{"formula": "the reaction CHOH* → COH* + H* on Ni/Si-terminated NiSi(010) (axes b < a < c)", "xc": "harmonic transition-state theory on r²SCAN+rVV10//rev-vdW-DF2", "remark": "the same calculation in rev-vdW-DF2 missed its lab check on barriers", "log10(kf/s⁻¹) at 200 °C": 3.5, "log10(kf/s⁻¹) at 300 °C": 5.3, "log10(kf/s⁻¹) at 400 °C": 6.6, "log10 of the backward rate constant in site⁻¹ s⁻¹ at 300 °C and unit coverages": 6.3}
{"formula": "an isolated pair of neutral Mg and Rh atoms", "case": "lowest electronic state found, spin-unrestricted", "xc": "scalar-relativistic PBE0", "remark": "unlike r2SCAN's", "N↑ − N↓ at 0.6 Å separation": 3}
{"formula": "the reaction N2H4* + Cl* → NH2NH* + HCl* on Ru(0001) precovered with 6.9 Cl per nm²", "case": "1.02 nm² cell", "xc": "optB88-vdW//rev-vdW-DF2", "remark": "not checked against measurements; an adsorbed state may be short-lived", "reaction energy with each species adsorbed separately [eV]": 1.03}
{"formula": "wurtzite AlN with Ga on 4.17% of the cation sites and Y on 4.17% of the cation sites", "case": "stress-free, one quasi-random Al44Ga2Y2N48 cell", "xc": "LDA", "c-axis longitudinal acoustic velocity with piezoelectric stiffening [km s⁻¹]": 10.25}
{"formula": "amorphous InGaZnO4 of low density (5.24 g/cm³)", "case": "O atom (bonded to 3 In at 2.03 to 2.09 Å), defect-free, quenched sample 6", "xc": "r²SCAN with semicore states", "remark": "such values missed their lab check; a learned potential made the glass", "C_Q(¹⁷O) [MHz]": 5.69}
{"formula": "added hydrogen atom in amorphous Ti42Si8N50", "case": "average over structural realizations, tunnelling omitted", "xc": "RPBE + harmonic transition-state theory on rescaled r²SCAN geometries and vibrations", "remark": "not checked against measurements; the glass itself settled at a site, which makes this unsure; for H in metallic glasses such barriers are mostly above the measured ones; a learned potential made the glass; may be off by several orders of magnitude", "decimal logarithm of diffusivity D in m²·s⁻¹ at T = 25 °C": -34.5, "decimal logarithm of diffusivity D in m²·s⁻¹ at T = 100 °C": -28.8, "decimal logarithm of diffusivity D in m²·s⁻¹ at T = 400 °C": -18.7}
{"formula": "polar orthorhombic (Pca21) ZrO2 with Er on 12.5% of the cation sites and compensating vacancies on 3.12% of the O sites", "case": "stress-free, one quasi-random Zr28Er4O62 cell", "xc": "PBEsol", "remark": "a more distorted form of the stress-free polar phase is lower", "mean static k value at fixed strain": 26.3, "static relative permittivity εr along the long axis a at constant strain": 21.7, "low-frequency dielectric constant along [010], clamped cell": 26.7, "polar-axis (c) static dielectric constant, strain-clamped": 30.4}
{"formula": "IrAl", "sg": "Pm-3m", "case": "O trapped at a vacancy of Ir, O next to 4 Al and 1 Ir", "xc": "r2SCAN", "remark": "the real crystal is probably full of vacancies, unlike this ideal one; rough, from a coarse k-mesh", "relaxation volume [Å^3]": -2.5}
{"formula": "amorphous 1:3:6 indium-gallium-zinc oxide", "case": "O atom (neighbours Ga at 1.88 Å (which has 4 O), Zn at 1.93 Å (4 O), Zn at 1.96 Å (4 O)), sample 3, generated by quenching, no defect introduced, smeared by 1 eV, energy axis anchored to the peak position measured for ZnO", "xc": "r²SCAN with half a core hole", "remark": "not checked against measurements; a learned potential made the glass", "O K-edge peak absorption cross section (single peak) [Mb]": 1.50}
{"formula": "amorphous 3:1:2 indium-gallium-zinc oxide", "case": "O atom (bonded to 3 In and 1 Zn; 3.40 Å from the defect) at an O vacancy holding one H (charge +1; as H on metal; the missing O was bonded to 3 In; nearest metals In at 2.0 Å, In at 2.0 Å, In at 2.2 Å, Ga at 3.5 Å and Zn at 3.7 Å)", "xc": "r2SCAN", "remark": "such values missed their lab check; a learned potential made the glass", "C_Q(¹⁷O) [MHz]": 1.21, "ηQ": 0.89}
{"formula": "amorphous Ga2O3", "case": "Ga atom (with a share of the trapped electrons; neighbours O at 1.90, 1.96 and 1.99 Å; nearest metal Ga at 2.49 Å; 1.62 Å from the defect) at an O vacancy (charge 0; the missing O was bonded to 3 Ga; nearest metals Ga at 1.6 Å, Ga at 1.6 Å, Ga at 3.0 Å, Ga at 3.1 Å and Ga at 3.8 Å)", "xc": "HSE06 on r²SCAN geometries", "remark": "such values missed their lab check; a learned potential made the glass", "quadrupole interaction constant C_Q of the ⁷¹Ga nucleus [MHz]": -26.0, "ηQ": 0.28}
{"formula": "gaseous NiH(acac)⁺", "case": "doublet, cation of: (acetylacetonato)hydridonickel", "xc": "B2GP-PLYP-D3(BJ)//ωB97X-D3(BJ)", "remark": "spin-contaminated", "electronic energy of the quartet relative to the doublet [eV]": 0.05}
{"formula": "aqueous cleavage of the Ge-Ge bond of Ge(GeH3)(OH)2-GeH3 (a cluster model of germanium) by acid hydrolysis with H3O⁺", "case": "explicit solvation by 3 further H2O, 1 mol dm⁻³ etchant, associative mechanism as an alternative to the lowest route found", "xc": "ωB97M-V/SMD//B3LYP-D4", "remark": "this method missed its lab check; probably too high, as the hydronium must stay beside the bond; ωB97M-V's barriers for Ge and SiGe are far above those from measured etch rates", "activation free energy at 25 °C (largest rise from the reactants or any earlier minimum) [kJ mol⁻¹]": 179.8}
{"formula": "gaseous Mg(Me-amd)2", "case": "Me-amd: N,N'-dimethylacetamidinato", "xc": "PBE0-D3(BJ)", "permanent electric dipole moment [D]": 0.01, "highest occupied molecular orbital eigenvalue, ε_HOMO [eV]": -5.37, "computed E_LUMO − E_HOMO [eV]": 5.10, "zero-point correction [kJ mol⁻¹]": 689.4, "entropy at 298 K and standard pressure [J/(mol K)]": 561, "strongest IR band position (harmonic) [1/cm]": 1591}
{"formula": "reaction Rh(CH3C(O)CHC(CH2)O)(acac)2* → Rh(acac)2* + CH3C(O)CHC(CH2)O* on Rh(111) precovered with 15.9 Si per nm²", "case": "1.57 nm² cell, acac: acetylacetonate", "xc": "rev-vdW-DF2", "remark": "this method missed its lab check on clean surfaces' barriers; the saddle has no imaginary mode on a rigid slab; the saddle is mainly another motion than the bond's breaking", "barrier height from the adsorbed reactant to the transition state [eV]": 0.07, "activation barrier for the back reaction starting from separately adsorbed products [eV]": 2.11}
{"formula": "m-ZrO2 (111) slab in vacuum (P21/c, 8 cation layers)", "case": "F substituted for O at 2 F per O, 4 O replaced per 49 Å² on each face", "xc": "r²SCAN+rVV10", "remark": "not checked against measurements; the k-mesh can miss a band edge", "average bulk-based EA of the two surfaces [eV]": 5.64}